DFT results

| crystal | symmetry | case | theory | remark | ionization energy [eV] | experiment |
|---|---|---|---|---|---|---|
| MgZnO2 | R3m | (11-20) surface, 6.5 Å film | DFT (PBE) | - | 5.60 | - |
| GaTe (gallium telluride) | - | sheet | DFT (PBE) | - | 5.30 | - |
| CdHgSTe | R3m | (11-20) surface, 8.7 Å film | hybrid DFT (HSE06) | - | 5.87 | - |
| S7SeW4 | - | neutral S vacancy (site 1 of 3) in a sheet, simulation box of 36 atoms | HSE06@PBE | doubtful | 5.98 | - |
| InGaSSe | R3m | sheet, 2 layers | PBE0@PBE | doubtful | 6.62 | - |
| Hg2SeTe(11-20) surface | P3m1, #156 | 8.9 Å slab | hybrid DFT (HSE06) | - | 5.65 | - |
| fluorite cadmium fluoride(111) surface | - | 9.3 Å slab | WC | - | 8.22 | CdF2 (Fm-3m): ionisation energy = 11.7 eV (photoemission threshold, Ar-sputtered and annealed surface, UPS) |
| MgO (magnesium oxide) | - | (001) surface plane, 6.4 Å slab | vdW-DF | - | 5.18 | MgO (Fm-3m): ionisation energy = 9.1 eV (UPS) |